First-principles data

We ran rVV10 on WMo3SeTe7 [No. 156] and found that its lattice constant a is 3.565 Å and its lattice constant c is 28.22 Å.

When the (0 0 1) face of Mg3Zn2O5 [No. 71] (15.0 Å thick layer) is calculated with DFT (PBEsol), the mean distance to the nearest neighbour is 2.070 Å, the distance between the film's outermost nuclei is 13.49 Å and the shortest distance between two atoms is 1.999 Å.